DFT results

Q: What does hybrid DFT (HSE06) give for the (010) surface plane of orthorhombic W6NbTa (Imm2) (6.7 Å thick)?
A: The electronic density of states near the Fermi level (within about 0.2 eV) is 0.699 states/eV per atom.

Task: estimate the DFT (PBEsol) result for monoclinic GaCu2Y2 (C2/c).
Answer: B0 86 GPa

Q: What does DFT (r2SCAN) give for neutral antisite W on the Se sublattice (WSe) (site 3 of 6) in a sheet of WZrPdSe6 (27-atom supercell, referenced to the pure elements)?
A: The ΔEf is 2.73 eV.

Task: estimate the DFT (r2SCAN) result for Sn substituting for Mg in MgLa2Y (C2/m) (1 in 8).
Answer: electronic density of states near the Fermi level (within about 0.4 eV) 1.155 states/eV per atom

Q: What does DFT (PBEsol) give for the (0001) surface of Pd3Ag (P63/mmc) (9.1 Å film)?
A: The electron work function is 5.19 eV.

Q: What does DFT (r2SCAN) give for K replacing Cs (KCs) (site 3 of 4) in triclinic PbCs2O2 (P-1) (1 out of 16)?
A: The ΔE_sub is 0.09 eV.

Task: estimate the DFT (r2SCAN) result for tetragonal LaSrSi4 (I-4m2).
Answer: unit cell dimension a 4.446 angstrom and unit cell dimension c 13.59 angstrom

Task: estimate the hybrid DFT (HSE06) result for a neutral missing Bi atom (VBi) in orthorhombic BiLiCs2 (Cmcm) (simulation box of 32 atoms).
Answer: maximum local spin moment 0.065 Bohr magnetons

Q: What does BLYP+D3(BJ) give for cubic BiAlPbBaO6 (F-43m) (remark: doubtful: the cell and its end members may not have kept one structure)?
A: The excess enthalpy over a mechanical mixture of Fm-3m Ba2AlBiO6 and Fm-3m Pb2AlBiO6 is 0.148 meV atom⁻¹.

Task: estimate the r²SCAN+SOC result for Cd replacing Ag (CdAg) in monoclinic Al7Ag2La2Sr (C2/m) (1 out of 6) (remark: doubtful: it includes the strain energy of another functional's geometry).
Answer: ΔE_sub 0.21 eV

Task: estimate the DFT (r2SCAN) result for the (100) surface plane of orthorhombic AlGa4PSb4 (Imm2) (6.4 Å thick).
Answer: specific surface energy 0.65 J m⁻²

Task: estimate the DFT (PBEsol) result for the (100) surface plane of monoclinic FeCaO2Cl (C2/m) (18.7 Å thick) (remark: not the ground state).
Answer: electronic density of states near the Fermi level (within about 0.2 eV) 0.411 states/eV per atom, electron spin polarization in an energy window around EF -53.48 % and maximum local spin moment 3.111 Bohr magnetons

Task: estimate the r²SCAN+SOC result for Li replacing Au (LiAu) in hexagonal Au2Nb (P6/mmm) (1 out of 18).
Answer: electronic density of states near the Fermi level (within about 0.4 eV) 0.356 states/eV per atom

Task: estimate the hybrid DFT (HSE06) result for the (001) surface plane of monoclinic HgCsBrI2 (P2_1/m) (8.2 Å thick).
Answer: electron affinity 3.07 eV

Q: What does r²SCAN+SOC give for tetragonal In2Cu4TiMg (P4/mmm)?
A: The electronic density of states near the Fermi level (within about 0.4 eV) is 0.334 states/eV per atom.

Q: What does hybrid DFT (HSE06) give for a neutral missing Cu atom (VCu) (10-fold site) in triclinic Al8Cu3Co3 (P-1) (28-atom supercell, referenced to the pure elements) (remark: doubtful: it includes the strain energy of another functional's geometry)?
A: The ΔEf is 0.95 eV.